Calculations on the Sc2Si2O7(110)/AgGaSe2(101) heterojunction with r²SCAN+rVV10 with HSE06 band edges yield a valence band discontinuity ΔE_v (positive if higher in Sc2Si2O7) of -2.98 eV and a conduction band discontinuity ΔE_c (positive if higher in Sc2Si2O7) of 2.02 eV.

Calculations on a bilayer with YOBr on top of GaS with r²SCAN+rVV10 yield an interfacial binding energy (E_b) of 11.3 meV/Å^2, an interface spacing of 3.51 Å and an interface dipole potential step of -0.0379 eV.

With r²SCAN+rVV10, we obtain for Au(100) with a TiC(100) overlayer an ideal work of separation of 1.95 J/m2, a shortest interatomic distance across the interface of 2.21 Å and a contact potential of -0.493 eV.

Calculations on tetragonal CdZn4S5 (I-4, No. 82) with r²SCAN yield a net magnetic moment μ of 0.00 μ_B/atom.

Calculations on rhombohedral Zn4SeS3 (R3m, No. 160) with r²SCAN yield a crystal density of 4.46 g/cm3, a formation energy ΔE_cp relative to the most competing phases of 10 meV per atom and a cohesive energy of 3.10 eV/atom.

With r²SCAN+rVV10, we obtain for Ni3Sn4(100) with a Mg(10-10) overlayer, fit 2 a shortest interatomic distance across the interface of 2.47 Å.

With r²SCAN with HSE06 band edges, we obtain for the Al2O3–SbTi interface (remark: a learned potential made the glass; doubtful) a barrier height Φ_Bp of 4.16 eV.

Calculations on Nb(100) with a Nb3Au(100) overlayer with r²SCAN+rVV10 yield an ideal work of separation of 4.29 J/m2, a shortest interatomic distance across the interface of 2.50 Å and a contact potential of 0.236 eV.